Computed values

Task: estimate the rev-vdW-DF2 result for MoH2Cp adsorbed on Si-terminated tetragonal MoSi2(112) (remark: some starts fell apart, so it may be short-lived).
Answer: minimum adsorbate–surface Mo–Si distance 2.58 angstrom, minimum Mo(ads)-Mo(surf) bond distance 3.23 angstrom, minimum adsorbate–surface H–Si distance 1.73 angstrom, minimum adsorbate–surface H–Mo distance 1.92 angstrom, largest Mo-C bond length inside the adsorbate 2.35 angstrom and longest carbon-carbon bond length in the adsorbate 1.44 angstrom